{"compound": "monoclinic AgBiPb", "space_group": "C2/m, no. 12", "method": "HSE", "calculated E_gap [eV]": 0.00}
{"compound": "trigonal AgCo₂Ru", "space_group": "P3m1, no. 156", "system": "under 9 GPa", "method": "optB86b-vdW", "magnetic moment [μB/atom]": 0.70}